Calculated properties

According to DFT-r2SCAN, Li2ZnSnS4 (space group Pc) has a r.m.s. amplitude of vibration of lithium parallel to the a axis at 298 K of 0.146 angstrom, a √⟨u_b²⟩ of Li at 298 K of 0.143 angstrom, a square root of the c-axis mean-square displacement (MSD) of Li at 298 K of 0.142 angstrom, a r.m.s. amplitude of vibration of zinc parallel to the a axis at 298 K of 0.116 angstrom, a √⟨u_b²⟩ of Zn at 298 K of 0.114 angstrom and a square root of the c-axis mean-square displacement (MSD) of Zn at 298 K of 0.119 angstrom.
According to r2SCAN+rVV10, Ag2SSnTe3Zn (space group Cm) has a r.m.s. amplitude of vibration of silver parallel to the a axis at 298 K of 0.203 angstrom, a √⟨u_b²⟩ of Ag at 298 K of 0.190 angstrom, a square root of the c-axis mean-square displacement (MSD) of Ag at 298 K of 0.186 angstrom, a r.m.s. amplitude of vibration of zinc parallel to the a axis at 298 K of 0.138 angstrom, a √⟨u_b²⟩ of Zn at 298 K of 0.141 angstrom and a square root of the c-axis mean-square displacement (MSD) of Zn at 298 K of 0.146 angstrom.
According to r2SCAN+rVV10, GaMnSr2Te5 (space group Cmc2_1) has a r.m.s. amplitude of vibration of strontium parallel to the a axis at 298 K of 0.109 angstrom, a √⟨u_b²⟩ of Sr at 298 K of 0.144 angstrom, a square root of the c-axis mean-square displacement (MSD) of Sr at 298 K of 0.147 angstrom, a r.m.s. amplitude of vibration of manganese parallel to the a axis at 298 K of 0.127 angstrom, a √⟨u_b²⟩ of Mn at 298 K of 0.145 angstrom and a square root of the c-axis mean-square displacement (MSD) of Mn at 298 K of 0.133 angstrom.
According to DFT-r2SCAN, Ag2CdS3SiTe (space group Cm) has a r.m.s. amplitude of vibration of sulfur parallel to the a axis at 298 K of 0.128 angstrom, a √⟨u_b²⟩ of S at 298 K of 0.125 angstrom and a square root of the c-axis mean-square displacement (MSD) of S at 298 K of 0.121 angstrom.